First-principles data

Calculations on Y4ScAl5 (P4/mmm) with r²SCAN yield an Y 4d orbital occupancy per atom of 2.2, an occupied Y 4d band center relative to the Fermi level of -2.15 eV, a Sc 3d orbital occupancy per atom of 1.9, an occupied Sc 3d band center relative to the Fermi level of -1.91 eV, an Al 3p orbital occupancy per atom of 2.2 and an occupied Al 3p band center relative to the Fermi level of -2.38 eV. Calculations on AcAuGa$_{6}$ (P4/mmm) with r²SCAN yield a Ga 4s orbital occupancy per atom of 1.1, an occupied Ga 4s band center relative to the Fermi level of -6.72 eV, a Ga 4p orbital occupancy per atom of 2.1 and an occupied Ga 4p band center relative to the Fermi level of -3.80 eV. Calculations on ScVRu (Cmcm) with r²SCAN yield a Sc 3d orbital occupancy per atom of 1.9, an occupied Sc 3d band center relative to the Fermi level of -2.03 eV, a V 3d orbital occupancy per atom of 3.9, an occupied V 3d band center relative to the Fermi level of -1.64 eV, a Ru 4d orbital occupancy per atom of 7.5 and an occupied Ru 4d band center relative to the Fermi level of -2.47 eV. Calculations on Rb$_{2}$IClF$_{6}$ (P1) with r²SCAN yield a Rb 4p orbital occupancy per atom of 6.0, a barycentre of the filled part of the Rb 4p band referenced to the valence band edge E$_{v}$ of -8.55 eV, an I 5p orbital occupancy per atom of 1.8, a barycentre of the filled part of the I 5p band referenced to the valence band edge E$_{v}$ of -6.96 eV, a Cl 3p orbital occupancy per atom of 5.7 and a barycentre of the filled part of the Cl 3p band referenced to the valence band edge E$_{v}$ of -0.18 eV.